SCAN predicts that Be2NH in R-3m has a total magnetic moment per atom of 0.0 μ_B/atom.

r2SCAN+U gives Tm4FeSbO10 in Pm (remark: 4f moments left out) a total magnetic moment per atom of 0.0 μ_B/atom.

DFT-r2SCAN predicts that Y12Fe5Pb in Immm (remark: the magnetic order is undecided) has a total magnetic moment per atom of 0.0 μ_B/atom.

r2SCAN+rVV10 predicts that GeW2S6 in C2 has a total magnetic moment per atom of 0.0 μ_B/atom.

r2SCAN+rVV10 gives SnGeO4 in Cmcm a total magnetic moment per atom of 0.0 μ_B/atom.

DFT-r2SCAN predicts that In2RuO5 in C2/m has a total magnetic moment per atom of 0.0 μ_B/atom.

DFT-r2SCAN gives La4As3 in I-43d a total magnetic moment per atom of 0.0 μ_B/atom.

DFT-r2SCAN gives VPd5Te in P4/mmm a total magnetic moment per atom of 0.0 μ_B/atom.

r2SCAN+rVV10 gives Cs7KTl4Mn4Br8Cl16 in C2 a total magnetic moment per atom of 0.0 μ_B/atom.

DFT-r2SCAN predicts that YCo2Cu3 in P6/mmm (remark: the magnetic order is undecided) has a total magnetic moment per atom of 0.4 μ_B/atom.

DFT-r2SCAN gives BaFeTe3 in P-1 a total magnetic moment per atom of 0.0 μ_B/atom.

DFT-r2SCAN gives Ca5Nb3O12 in P-1 a total magnetic moment per atom of 0.0 μ_B/atom.

r2SCAN+U gives Mn2Os2O7 in I4122 a total magnetic moment per atom of 0.0 μ_B/atom.

r2SCAN+rVV10 gives InC in P-3 a total magnetic moment per atom of 0.0 μ_B/atom.

r2SCAN+rVV10 predicts that Sb4Se5S in P-3m1 has a total magnetic moment per atom of 0.0 μ_B/atom.

DFT-r2SCAN predicts that UNb3 in R-3m (remark: the magnetic order is undecided) has a total magnetic moment per atom of 0.1 μ_B/atom.

r2SCAN+U predicts that NiVCl6 in R3 (remark: the magnetic order is undecided) has a total magnetic moment per atom of 0.1 μ_B/atom.

r2SCAN+rVV10 predicts that BaSnNbN3 in P21/c has a total magnetic moment per atom of 0.0 μ_B/atom.

DFT-r2SCAN predicts that Sr3YScAs4 in Cmc21 has a total magnetic moment per atom of 0.0 μ_B/atom.

DFT-r2SCAN predicts that AgGeF3 in P21/c has a total magnetic moment per atom of 0.0 μ_B/atom.

r2SCAN+rVV10 predicts that Fe2SiO3Se in Cmcm has a total magnetic moment per atom of 0.0 μ_B/atom.

r2SCAN+rVV10 gives BaIn2BiSb in P2/m a total magnetic moment per atom of 0.0 μ_B/atom.

r2SCAN+rVV10 predicts that MgV2Se4 in C2/c has a total magnetic moment per atom of 0.6 μ_B/atom.

DFT-r2SCAN predicts that BaPt5In2 in Pnma has a total magnetic moment per atom of 0.0 μ_B/atom.